First-principles data

Within DFT (r2SCAN), Cu3AgCd2Si2Se8 [C2] is found to have an enthalpy of formation of -0.46 eV per atom.
Within PET-OMat-S+D3(BJ) (machine-learned potential), H11Na2O8P [Pmn21] (remark: without LO-TO splitting) is found to have a highest-frequency Γ mode without LO–TO splitting of 3508 1/cm.
Within DFT-PBEsol, AlCd2 [Immm] is found to have a bulk modulus B0 of 63 GPa.
Within PBEsol+DMFT, OPdS2Sr [Cmcm] is found to have a computed VBM–CBM gap of 0.00 eV.
K2H4CoTe2O10 [P-1] was studied in LDA+U, where its largest single-site spin moment (m_max) equals 2.629 μ_B.
Within DFT-PBEsol, LiGa3 [Cmmm] is found to have an enthalpy of formation of -0.16 eV per atom.
Mg4Sn2S3Te3 [P3m1] was studied in PET-MAD-S 1.6 (machine-learned potential), where its C44 equals 33.10 GPa, its VRH Poisson's ratio equals 0.267, its polycrystalline longitudinal sound velocity equals 4.479 km s⁻¹, its vt (polycrystal) equals 2.526 km s⁻¹ and its Debye temperature from elastic wave velocities equals 290.6 K.
Ba3Bi2O7 [I4/mmm] was studied in SCAN+rVV10, where its density of states N(E) averaged over approximately EF ± 0.4 eV equals 0.132 states/eV per atom.
CdHfMgO4 [Imma] was studied in DFT (r2SCAN), where its effective mass of electrons equals 0.35 m0.
Within MACE-MPA-0 (machine-learned potential), Co5Ge6Pd3Sn2Sr4 [Fmm2] is found to have a bulk modulus B0 of 81 GPa.
FeNi3S4 [P-43m] was studied in PET-OMat-S (machine-learned potential) (remark: without LO-TO splitting), where its highest-frequency Γ mode without LO–TO splitting equals 376 1/cm.
BaLa2Pt [R-3m] was studied in AM05, where its computed VBM–CBM gap equals 0.00 eV.
Within DFT (r2SCAN), AlIn6P5Sb2 [R3m] is found to have a cell volume per atom of 27.5 A^3/atom.
Within MACE-MPA-0 (machine-learned potential), Mg2O3Te2Zn3 [P1] is found to have an enthalpy of formation of -1.31 eV per atom.
InAl2GaP3Sb [Ima2] was studied in PBE0 (remark: doubtful: it includes the strain energy of another functional's geometry), where its energy relative to the ordered Pm structure equals -5.301 meV atom⁻¹.
C4MoSi2Zr [P3m1] (P3m1 order with 20% unlike pairs) was studied in hybrid DFT (HSE06), where its computed VBM–CBM gap equals 0.00 eV.
Within r2SCAN+D4, In3GaPAs3 [P3m1] (+1.5% biaxial strain in the (0001) plane) (remark: doubtful: the gap is so narrow that the bands may be crossed or inverted) is found to have a computed direct gap Eg,dir of 0.125 eV.
Within HSE06+D3, CHF3 [P63] (at 8 GPa) is found to have a cell volume per atom of 8.7 A^3/atom.
Co2Ga3 [P-3m1] was studied in hybrid DFT (HSE06), where its computed VBM–CBM gap equals 0.00 eV.
Within DFT-PBEsol, defect chalcopyrite Ga2MnSe4 (-0.5% uniaxial strain along [001]) is found to have a total magnetic moment per atom of 0.71 μB per atom.
Sc4SeTe2 [R-3m] (+1% biaxial strain in the (11-20) plane) was studied in PET-OMat-S (machine-learned potential), where its strain-induced change in total energy equals 1.858 meV atom⁻¹ and its average of the two in-plane principal stresses (tension taken as positive) equals 1.190 GPa.
As3BGa4Sb2 [Cm] was studied in DFT-PBEsol, where its cell volume per atom equals 22.7 A^3/atom.
Mn2AlB2 MAB phase [Cmmm] (-1.2% biaxial strain in the (001) plane) was studied in DFT (r2SCAN), where its maximum first-shell B–neighbour separation r_max equals 1.725 Å and its lattice strain Δd/d0 of the (001) planes equals 0.562 %.
ScTiMn4 [P4/mmm] was studied in DFT (LDA), where its density of states N(E) averaged over approximately EF ± 0.2 eV equals 1.239 states/eV per atom and its largest single-site spin moment (m_max) equals 0.000 μ_B.